DFT results

Within MACE-MPA-0 (machine-learned potential), CdHgTe2 in P4/mmm is found to have a bulk modulus K of 42 GPa.
Within PET-OMat-S (machine-learned potential), B27 titanium monosilicide (ε_[010] = +0.5%, uniaxial) (remark: without LO-TO splitting) is found to have a maximum zone-center phonon frequency (no LO-TO splitting) of 438 cm⁻¹.
Within WC, beryllium monoxide (BeO) in F-43m, #216 (+0.8% biaxial strain parallel to (111)) is found to have an elastic strain energy of 1.417 meV atom⁻¹ and a mean in-plane stress σ∥ (positive = tensile) of 4.241 GPa.
ScGaTe2H2 in Pmm2 was studied in GGA-PBEsol, where its electronic density of states near the Fermi level (within about 0.2 eV) equals 0.208 states/eV per atom.
Within r²SCAN, GaPO4 in I-4 (+2.4% uniaxial strain along [110]) (remark: doubtful) is found to have a hole conductivity effective mass (directional harmonic mean) of 4.822 m0.
TaCoCr in P3m1, #156 was studied in GGA-PBE, where its net magnetic moment μ equals 1.03 Bohr magnetons per atom.
Within WC, RuNiCu2 in P4/mmm, #123 is found to have a net magnetic moment μ of 0.40 Bohr magnetons per atom.
Within MACE-MPA-0 (machine-learned potential), NaAgClBr in R3m, #160 is found to have an enthalpy of formation of -1.14 eV/atom.
B2 LuHg was studied in GGA-PBE, where its electronic density of states near the Fermi level (within about 0.2 eV) equals 0.684 states/eV per atom, its average electron speed at the Fermi level equals 5.390 10⁵ m/s, its shear modulus (VRH average) equals 28.67 GPa, its Hill-averaged Young's modulus equals 75.77 GPa, its elastic constant C11 equals 93.42 GPa and its elastic constant C12 equals 59.37 GPa.
Cs2PbHgBr6 in P4/mmm, #123 was studied in GGA-PBEsol, where its enthalpy of formation equals -1.27 eV/atom.
BiSbS3 in Cc, #9 was studied in PET-MAD-S 1.6 (machine-learned potential), where its volume per atom equals 28.9 Å3/atom.
Within GGA-PBE, BaPbTi2O6 in I4mm, #107 (+2% biaxial strain parallel to (110)) is found to have an elastic strain energy of 2.958 meV atom⁻¹ and a mean in-plane stress σ∥ (positive = tensile) of 1.863 GPa.
Within SevenNet-l3i5 (machine-learned potential), TiTa3NbC5 in R3m, #160 is found to have a lowest zone-center optical phonon frequency (negative if imaginary) of 73.48 cm⁻¹.
CsCl-type BeCo was studied in GGA-PBE, where its electronic density of states near the Fermi level (within about 0.2 eV) equals 0.934 states/eV per atom, its average electron speed at the Fermi level equals 3.513 10⁵ m/s, its spin polarization P close to the Fermi level equals -56.76 % and its largest local spin magnetic moment μ_spin equals 0.420 Bohr magnetons.
Si5C3Ge2 in R3m, #160 was studied in LDA, where its electronic density of states near the Fermi level (within about 0.2 eV) equals 0.210 states/eV per atom.
Within AM05, ThNi2Ge2 in I4/mmm, #139 is found to have an electronic density of states near the Fermi level (within about 0.2 eV) of 0.554 states/eV per atom.